DFT results

formula & symmetry & case & functional & remark & result \\
\hline
monoclinic manganese metavanadate & - & - & r²SCAN with spin–orbit coupling & - & μ$_{orb}$ of Mn (spins ∥ [1 0 0.84]) -0.002 Bohr magnetons; μ$_{orb}$ of V (spins ∥ [1 0 0.84]) -0.003 Bohr magnetons; Mn orbital moment for magnetization along the b axis -0.001 Bohr magnetons \\
cubic lanthanum oxide & - & hole carriers & r²SCAN with spin–orbit coupling & - & maximum PF/τ at 900 K 6.9 ×10¹⁰ W/(m K² s) \\
C6H4CsNO3 & P21/c & F on O's site, site 4e at 0.14 0.49 0.16, in equilibrium with the phases into which the crystal would decompose & r²SCAN+rVV10 with HSE06 band edges & further charges may be stable & formation energy at the VBM for charge state +1 -0.12 eV \\
InSb$_{0.625}$P$_{0.375}$/InSb$_{0.875}$P$_{0.125}$ interface, coherently strained to (001)-oriented In$_{0.5625}$Al$_{0.4375}$Sb & - & - & HSE06 with spin–orbit coupling & - & conduction band offset of InSb0.875P0.125 with respect to InSb0.625P0.375 0.088 eV; valence band offset of InSb0.625P0.375 with respect to InSb0.875P0.125 -0.162 eV; calculated bandgap of InSb0.625P0.375 0.184 eV; calculated bandgap of InSb0.875P0.125 0.110 eV \\